First-principles data

trigonal Al2CuNi2 [P3m1] by HSE12s -> N(E) within ~0.2 eV of EF 0.407 states/eV per atom
tetragonal Ru5CoTa2 [I4/mmm] by HISS -> N(E) within ~0.4 eV of EF 0.733 states/eV per atom
orthorhombic TaSiP2 [Amm2] by PET-OMAD-S (machine-learned potential) -> incompressibility 142 GPa
orthorhombic In4AlP4Bi [Imm2] by r2SCAN meta-GGA -> mean atomic volume 26.7 Å3/atom
monoclinic HgCu2GeTe2SSe [Cm], +2.4% uniaxial strain along [001], other dimensions held by HSE06 hybrid DFT -> elastic strain energy 3.882 meV atom⁻¹, uniaxial tensile stress (negative in compression) 2.022 GPa
chalcopyrite ZnGeAs2 [I-42d], +3.6% biaxial strain in the (110) plane, other dimensions held by r2SCAN meta-GGA -> lowest Γ-point phonon frequency excluding acoustic modes (imaginary reported as negative) 78.02 1/cm
LuCu4In [F-43m] by DFT (PBEsol) -> N(E) within ~0.2 eV of EF 0.112 states/eV per atom
trigonal Mn2CaP2 [P-3m1] by DFT (PBEsol) (remark: without LO-TO splitting) -> top zone-centre optical mode 406 1/cm
rhombohedral ordered PbS0.2Te0.8 [R-3m] by MACE-MPA-0 (machine-learned potential) (remark: without LO-TO splitting) -> top zone-centre optical mode 204 1/cm
ScWB2 [Amm2] by SevenNet-l3i5 (machine-learned potential) -> formation energy from the elements -0.59 eV/atom
rhombohedral Ir4P4TeS3 [R3] by PET-OMat-S (machine-learned potential) -> Hill shear modulus 115.7 GPa, polycrystalline Young's modulus (Hill) 284.4 GPa, highest Gamma-point phonon wavenumber of the calculated cell 442.1 1/cm, mixing energy relative to IrPTe and IrPS in the P213 structure 69.61 meV atom⁻¹, ν_VRH 0.229, longitudinal wave velocity of the polycrystalline aggregate 5.895 km s⁻¹
rhombohedral InAg2NaCl6 [R3] by HSE06 hybrid DFT -> calculated bandgap energy 3.41 eV